r2SCAN gives Cr interstitial at the vacancy-type Frank partial in cubic silicon (space group Fd3̄m, #227) (Burgers vector 1/3⟨111⟩, line along ⟨110⟩, fault plane (111), core structure: 5/7 ring, with every atom fourfold, one defect per 15.4 Å of line) a Cr nearest-neighbour distance at the dislocation core (q = +1) of 2.50 angstrom, a Löwdin atomic charge of Cr at the dislocation core (defect charge state +1) of 0.73 e, a m_Hirshfeld(Cr) at the dislocation core, q = +1 of 3.54 μB, a separation between the most favourable binding site and the centre of the dislocation core in charge state +1 of 2.1 angstrom and an excess Voronoi cell volume in the defect-free core at its preferred segregation site (charge state +1) of 5.0 %.